Simulation summary

Crystal & Symmetry & System & Functional & Density of states mass of all valleys at 300 K [m_e] & Effective density of states at 300 K [×10¹⁹ per cm³] & Modelled Seebeck coefficient at 1e18 per cm3 at 300 K [μV/K] & Modelled highest power factor at 300 K [μW/(cm K²)] & Electronic permittivity & Highest phonon energy [meV] \\
\hline
HfO$_{2}$ (hafnium(IV) oxide) & P4$_{2}$/nmc & conduction electrons & PBEsol on HSE06 bands & 0.95 & 2.3 & -460 & 3.2 & 4.40 & 91 \\